Calculated properties

ZnRhRuSb [No. 216] was studied in DFT-r2SCAN, where its λ at the reflectance dip equals 460 nm and its dip reflectivity R_dip equals 41 %.
NpHgAg2O6 [No. 2] was studied in DFT-r2SCAN, where its 4d orbital population per Ag atom (occupied states) equals 9.6, its occupied Ag 4d band center relative to the valence band maximum equals -2.71 eV, its 5d orbital population per Hg atom (occupied states) equals 9.6, its occupied Hg 5d band center relative to the valence band maximum equals -6.34 eV, its 6d orbital population per Np atom (occupied states) equals 1.8 and its occupied Np 6d band center relative to the valence band maximum equals -4.38 eV.
Within DFT-r2SCAN, Cu4ZrSc2Si4 [No. 71] is found to have a C44 of 93.9 GPa, a C55 of 80.7 GPa and a C66 of 118 GPa.
PdAg2F6 [No. 136] was studied in r2SCAN shifted to the HSE06 gap, where its computed optical absorption onset relative to E_g equals 0.20 eV, its direct absorption edge (α = 10 μm⁻¹) equals 2.26 eV, its direct optical absorption coefficient α at λ = 589 nm equals 0.60 per μm and its theoretical maximum power conversion efficiency of a 0.5 μm thick solar cell from direct absorption equals 18.2 %.